First-principles data

Q: What does r2SCAN meta-GGA give for ZnNi2Ba2 [#71]?
A: The ΔHf is -0.01 eV per atom.